Compound  System  Theory  Remark  Result
Si(100)-(2×1), with one H on each dimer atom  surface Si atom (bonded to H and 2 Si, and to C of the adsorbate; 0.1 Å above the adsorbate-free surface's top heavy atom; one of 2 alike) beside reacted NiCp2 (inserted into a surface Si-Si bond), coverage 0.85 per nm²  r2SCAN on r2SCAN+rVV10 geometries  other products may be lower  ground-state Bader charge of Si 1.30 e; Q_Bader of Si (final state, incl. core-hole charge) -0.06 e
hydroxylated α-cristobalite SiO₂(101) (single silanols, 4.9 OH/nm²)  Si atom (in C4H13N2Si; bonded to H and 2 N, and to O of the surface) of the adsorbed product of the step O-H* + SiH(NMe2)3 → O-SiH(NMe2)2* + HNMe2, coverage 0.61 per nm²  r2SCAN on r2SCAN+rVV10 geometries  the product may have lower forms  ground-state Bader charge of Si 3.01 e; Q_Bader of Si (final state, incl. core-hole charge) 2.86 e; core-hole-induced increase in the adsorbate's Bader electron count (overestimates CT) 0.21